* BaNi2P4 (space group Fddd, no. 70): r²SCAN CIE 1976 lightness 71, CIELAB a* (+ red, − green) -2, yellowness (b*) 2, C* value in CIELAB color space 3
* SrPdPt2Ga4 (space group R-3m, no. 166): r²SCAN CIE 1976 lightness 82, CIELAB a* (+ red, − green) -4, yellowness (b*) 20, C* value in CIELAB color space 21
* YCuGa3 (space group I4mm, no. 107): r²SCAN CIE 1976 lightness 83, CIELAB a* (+ red, − green) -2, yellowness (b*) 4, C* value in CIELAB color space 5
* MgCu2Al (space group Fm-3m): r²SCAN CIE 1976 lightness 85, CIELAB a* (+ red, − green) -1, yellowness (b*) -9, C* value in CIELAB color space 9
* Ta6WMo5 (space group Immm, no. 71): r²SCAN CIE 1976 lightness 76, CIELAB a* (+ red, − green) 3, yellowness (b*) 1, C* value in CIELAB color space 3
* Sr2Cu12Zn5 (space group R-3m, no. 166): r²SCAN CIE 1976 lightness 88, CIELAB a* (+ red, − green) 3, yellowness (b*) 8, C* value in CIELAB color space 9
* CaAu6In (space group Amm2, no. 38): r²SCAN CIE 1976 lightness 90, CIELAB a* (+ red, − green) -2, yellowness (b*) 13, C* value in CIELAB color space 13
* Co8Ge (space group I4/mmm, no. 139): r²SCAN CIE 1976 lightness 85, CIELAB a* (+ red, − green) 0.00, yellowness (b*) 5, C* value in CIELAB color space 5
* MgZr6Sb2 (space group P-62m, no. 189): r²SCAN CIE 1976 lightness 77, CIELAB a* (+ red, − green) 0.00, yellowness (b*) 6, C* value in CIELAB color space 6
* Zr2Ni6Si (space group C2/m): r²SCAN CIE 1976 lightness 79, CIELAB a* (+ red, − green) 4, yellowness (b*) 3, C* value in CIELAB color space 5
* La5Sn3As (space group P6_3/mcm, no. 193): r²SCAN CIE 1976 lightness 73, CIELAB a* (+ red, − green) -3, yellowness (b*) 4, C* value in CIELAB color space 5
* ScTiIrZn (space group F-43m, no. 216): r²SCAN CIE 1976 lightness 73, CIELAB a* (+ red, − green) 2, yellowness (b*) 14, C* value in CIELAB color space 14
* YNiGaAl3 (space group Cmcm): r²SCAN CIE 1976 lightness 79, CIELAB a* (+ red, − green) 0.00, yellowness (b*) -1, C* value in CIELAB color space 1
* Ba2Pt4InSb3 (space group P-4m2, no. 115): r²SCAN CIE 1976 lightness 78, CIELAB a* (+ red, − green) -2, yellowness (b*) 17, C* value in CIELAB color space 17
* TiTe (space group P-6m2): r²SCAN CIE 1976 lightness 72, CIELAB a* (+ red, − green) 3, yellowness (b*) 0.00, C* value in CIELAB color space 3
* Mg8CuGa2 (space group C2/m, no. 12): r²SCAN CIE 1976 lightness 90, CIELAB a* (+ red, − green) 0.00, yellowness (b*) -2, C* value in CIELAB color space 2
* Mo2Al13 (space group P-1): r²SCAN CIE 1976 lightness 82, CIELAB a* (+ red, − green) -1, yellowness (b*) -3, C* value in CIELAB color space 3
* ZrPd6Zn5 (space group Cmmm): r²SCAN CIE 1976 lightness 79, CIELAB a* (+ red, − green) 3, yellowness (b*) 2, C* value in CIELAB color space 3
* AgZn4Al (space group F-43m, no. 216): r²SCAN CIE 1976 lightness 92, CIELAB a* (+ red, − green) -2, yellowness (b*) 0.00, C* value in CIELAB color space 2
* La2Pt4Ga3Bi (space group P-4m2, no. 115): r²SCAN CIE 1976 lightness 78, CIELAB a* (+ red, − green) 3, yellowness (b*) 11, C* value in CIELAB color space 12
* Co2FeAl (space group P4/mmm, no. 123): r²SCAN CIE 1976 lightness 81, CIELAB a* (+ red, − green) -4, yellowness (b*) 5, C* value in CIELAB color space 6
* Y4MgAgAl2 (space group R-3m, no. 166): r²SCAN CIE 1976 lightness 78, CIELAB a* (+ red, − green) 3, yellowness (b*) 0.00, C* value in CIELAB color space 3
* SrAuInGa2 (space group Imm2, no. 44): r²SCAN CIE 1976 lightness 81, CIELAB a* (+ red, − green) 1, yellowness (b*) 4, C* value in CIELAB color space 4
* Ga3Al2 (space group Fdd2): r²SCAN CIE 1976 lightness 96, CIELAB a* (+ red, − green) 0.00, yellowness (b*) 0.00, C* value in CIELAB color space 0.00
* Ba2Pd6AlGe (space group C2/m): r²SCAN CIE 1976 lightness 77, CIELAB a* (+ red, − green) -1, yellowness (b*) -3, C* value in CIELAB color space 3
* Ba4Zn3In (space group I4/mmm, no. 139): r²SCAN CIE 1976 lightness 83, CIELAB a* (+ red, − green) 0.00, yellowness (b*) -3, C* value in CIELAB color space 3
* Au5Ga4 (space group I4/m, no. 87): r²SCAN CIE 1976 lightness 85, CIELAB a* (+ red, − green) 0.00, yellowness (b*) 1, C* value in CIELAB color space 1
* Ca4CuZn3 (space group Pmm2, no. 25): r²SCAN CIE 1976 lightness 87, CIELAB a* (+ red, − green) -2, yellowness (b*) 5, C* value in CIELAB color space 5
* SmCoGa4 (space group Cmcm): r²SCAN CIE 1976 lightness 81, CIELAB a* (+ red, − green) -2, yellowness (b*) 0.00, C* value in CIELAB color space 2
* YMgB14 (space group Imma): r²SCAN CIE 1976 lightness 57, CIELAB a* (+ red, − green) -2, yellowness (b*) -8, C* value in CIELAB color space 9
* Mg3Ag2 (space group I4/mmm, no. 139): r²SCAN CIE 1976 lightness 91, CIELAB a* (+ red, − green) -1, yellowness (b*) 0.00, C* value in CIELAB color space 1
* Sb3Te2S (space group P-3m1, no. 164): r2SCAN+rVV10 CIE 1976 lightness 83, CIELAB a* (+ red, − green) 0.00, yellowness (b*) -4, C* value in CIELAB color space 4